Computed values

CoSn in P6/mmm, CoSn-type phase, under pure shear stress on (0001) along [-12-10] by GGA-PBEsol (remark: not checked against measurements) => engineering shear strain at peak shear stress 28 %
Nb in Im-3m, (112)[11-1] shear loading, all other σij = 0 by RPBE (remark: not checked against measurements; in r2SCAN an instability sets in before the peak) => engineering shear strain at peak shear stress 42 %